As₂In₃P in Imm2, No. 44 / r²SCAN (remark: doubtful: it includes the strain energy of another functional's geometry) / E_form -0.39 eV/atom
NbOTe in Pmn2₁, No. 31 / PBEsol / E_form -1.33 eV/atom
CGeSi₄ in P3m1, No. 156 / PBEsol / E_form 0.30 eV/atom
sodium zinc orthosilicate in C222₁, No. 20 / LDA (remark: doubtful: it includes the strain energy of another functional's geometry) / E_form -2.50 eV/atom
selenium monosulfide in C2, No. 5, C2 order with 33% unlike pairs / PET-MAD-S 1.6 (machine-learned potential) (remark: doubtful: it includes the strain energy of another functional's geometry) / E_form 0.05 eV/atom
Bi₂Sr₂Zn in Ibam, No. 72 / PBE+D3(BJ) / E_form -0.69 eV/atom
HfS₄V in Pc, No. 7 / r²SCAN (remark: doubtful: it includes the strain energy of another functional's geometry) / E_form -1.24 eV/atom
BGa₃N₈Y₄ in Pm, No. 6 / PBEsol (remark: doubtful: it includes the strain energy of another functional's geometry) / E_form -1.08 eV/atom
CsRbSn2Br6 in P4/mmm / PET-OMat-S (machine-learned potential) / E_form -1.34 eV/atom
In3GaAlN5 in R3m / BLYP (remark: doubtful: it includes the strain energy of another functional's geometry) / E_form -0.32 eV/atom
Cu₃GeO₄ in Cm, No. 8 / rev-vdW-DF2 / E_form -0.71 eV/atom
Cs2PNO6 in Pm / PBEsol / E_form -1.57 eV/atom
Hf₂NbO₈Zr in P4̄m2, No. 115 / SevenNet-l3i5 (machine-learned potential) / E_form -3.13 eV/atom
potassium tetrachloroferrate(III) in P2₁/c, No. 14, spins ferromagnetic / r²SCAN / E_form -1.53 eV/atom
O₃TiY in R3̄c, No. 167 / vdW-DF2 (remark: doubtful: it includes the strain energy of another functional's geometry) / E_form -3.53 eV/atom
F₆Sn₂Zn in Immm, No. 71 / rev-vdW-DF2 (remark: doubtful: it includes the strain energy of another functional's geometry) / E_form -2.22 eV/atom